Calculated properties

At the r2SCAN level, rock salt gallium monotelluride in Fm-3m (at 300 K) shows a frequency below which heat is carried (50%) of 72 cm-1 and a frequency below which heat is carried (90%) of 100 cm-1.